DFT results

HISS+SOC gives the (001) surface of WPd4 (space group I4/m) (9.6 Å film) a calculated band gap of 0.00 eV.
HSE06 hybrid DFT gives the (0001) surface of Mg2CoSn (space group P63/mmc) (8.6 Å film) a calculated band gap of 0.00 eV.
HISS gives a (101)-oriented film of PdAuAl4 (around 14 Å thick, {111} surface in the parent cubic setting, substitutional In on the outermost Al sites) a calculated band gap of 0.00 eV.
MS-PBEl gives NbSn (space group No. 63) a calculated band gap of 0.00 eV.
HSE12s gives the (100) face of dirubidium tetrachlorochromate (space group No. 139) (d_slab = 9.9 Å) (remark: doubtful) a calculated band gap of 1.65 eV.
HSE06 hybrid DFT predicts that the (100) surface of LaPtRhGe2 (space group P4/nmm) (8.5 Å film) has a calculated band gap of 0.00 eV.
HSE06 hybrid DFT gives the (11-20) face of InAuCuBi (space group No. 156) (d_slab = 8.7 Å) a calculated band gap of 0.00 eV.
TM gives the (11-20) face of ScAu2Zn2Ga (space group No. 164) (d_slab = 8.9 Å) a calculated band gap of 0.00 eV.